Calculated properties

crystal & symmetry & system & method & result & experiment \\
\hline
AsBGaN & P3m1 & - & rev-vdW-DF2 & formation enthalpy 0.27 eV/atom & - \\
As2InN4Y & P-4m2 & - & PBE & average volume per atom 13.4 Å3/atom & - \\
CdS4SeZn4 & R3m & - & MACE-MPA-0 (machine-learned potential) & bulk elastic modulus 61 GPa & - \\
rutile (titania) & - & +1.2% [001] uniaxial strain & HSEsol & calculated direct band gap 3.241 eV & unstrained TiO2 (rutile, P42/mnm): smallest direct gap = 3.2 eV \\
B2 CuPd & Pm-3m & +1% biaxial strain in the (001) plane & SevenNet-0 (machine-learned potential) & strain-induced change in total energy 0.069 meV atom⁻¹; mean in-plane stress (negative in compression) 0.087 GPa & - \\
CuFeCl4 & - & sheet & PBE & electronic DOS in a window of about ±0.2 eV centered on the Fermi energy 0.578 states/eV per atom; spin polarisation in the vicinity of the Fermi level -97.40 %; maximum local spin moment 3.800 μ_B & - \\
Mg2O3Zn & P-3m1 & +0.5% (11-20) biaxial strain & optB88-vdW & average volume per atom 9.9 Å3/atom & - \\
IrPtSi4Ti2 & Pm & -0.5% [010] uniaxial strain & PBE & largest Ti–ligand distance in the first coordination shell 2.810 Å; mean transverse strain ε_trans 0.162 % & - \\
YGa2N3 & P-3m1 & - & PBE & electron effective mass m* 0.29 m_e & - \\
Ge7Ni7PtSi & Cm & +0.8% (001) biaxial strain & r2SCAN & average volume per atom 13.6 Å3/atom & - \\
AuBr2K & P-3m1 & lattice fixed to that of KTlBr2 & LAK & calculated VBM–CBM gap 1.21 eV & - \\
C5Ti4W & R-3m & - & MACE-MPA-0 (machine-learned potential) & formation enthalpy -0.72 eV/atom & - \\
hexagonal lanthanum(III) oxide & - & - & PET-OMat-S (machine-learned potential) & bulk elastic modulus 113 GPa & bulk modulus = 113 GPa (A-type hexagonal) \\
sinoite (disilicon dinitride oxide) & - & +2% (100) biaxial strain & r2SCAN & calculated VBM–CBM gap 5.37 eV & - \\
Ge3PbSi2 & Cm & +1.5% (100) biaxial strain & MACE-MPA-0 (machine-learned potential) & average volume per atom 24.9 Å3/atom & - \\
trinickel phosphide (Ni3P) & P6_3/mmc & lattice fixed to that of Ni3As & PBEsol & electronic DOS in a window of about ±0.2 eV centered on the Fermi energy 0.945 states/eV per atom & - \\